We ran DD-PBE0 on HSE06 geometries on C on O's site in MgO (space group Fm-3m) (charge +3, spin 1/2, about Cs symmetry, nucleus: Mg with 5 O at 1.96 to 2.15 Å and 1 C at 2.19 Å, 2.19 Å from the atom with the most spin, mean of 2 alike) (remark: this charge is never the stable one; the isotropic part lacks core polarization) and found that its A_iso(²⁵Mg) is 0.23 MHz and its b(²⁵Mg) = (A∥ − a)/2 is -0.62 MHz.

When substitutional magnesium on the titanium site in rutile TiO2 (space group P42/mnm, tetragonal) (charge -1, spin 1/2, about Cs symmetry, nucleus: Mg with 6 O at 2.03 to 2.08 Å, part of the defect, 2.08 Å from the atom with the most spin) is calculated with PBEsol on HSE06 geometries (remark: this charge is never the stable one; the isotropic part lacks core polarization), the A_iso(²⁵Mg) is 1.80 MHz and the b(²⁵Mg) = (A∥ − a)/2 is -0.19 MHz.

We ran r2SCAN on HSE06 geometries on an oxygen vacancy next to substitutional magnesium on the silicon site in alpha-quartz SiO2 (charge -1, spin 1/2, about C1 symmetry, nucleus: Mg with 3 O at 1.82 to 1.85 Å, part of the defect, 3.22 Å from the atom with the most spin) (remark: the isotropic part lacks core polarization) and found that its A_iso(²⁵Mg) is -2.62 MHz and its b(²⁵Mg) = (A∥ − a)/2 is -0.80 MHz.

We ran PBEsol on HSE06 geometries on a nitrogen vacancy next to substitutional magnesium on the silicon site in beta-Si3N4 (charge 0, spin 1/2, on the N site with 3 Si at a mean 1.73 Å, about Cs symmetry, nucleus: Mg with 3 N at 1.93 to 1.94 Å, part of the defect, 3.2 Å from the atom with the most spin) (remark: this charge is never the stable one; the isotropic part lacks core polarization) and found that its A_iso(²⁵Mg) is -9.52 MHz and its b(²⁵Mg) = (A∥ − a)/2 is -1.40 MHz.